DFT results

r2SCAN on r2SCAN+rVV10 geometries predicts that a surface O atom (bonded to H and 2 Ga; level with the adsorbate-free surface's top heavy atom) beside the adsorbed product of the step H2O → OH* + H* (H2O dissociates at a bond to H) on clean β-Ga2O3(010) slab (0.73 nm⁻² coverage) (remark: the surface is metastable, as it has a lower form; the product may have lower forms) has a Bader charge of O (ground state) of -1.28 e and a Bader charge of O (with the core hole, counting its charge) of -0.81 e.